{"formula": "hydroxylated w-ZnO(10-10) (3.0 terminal OH, 3.0 bridging OH and 3.0 H2O per nm²)", "case": "reaction O-H* + InMe3 → O-InMe2* + CH4 (first ligand exchange), 1.34 nm² surface cell", "xc": "rev-vdW-DF2//r²SCAN+rVV10", "remark": "not checked against measurements", "ΔE_rxn from the separated reactants to the separated products [eV]": -1.90, "reaction energy excluding product desorption (separated reactants to adsorbed products) [eV]": -2.09, "energy needed to release the adsorbed product into the gas phase [eV]": 0.19}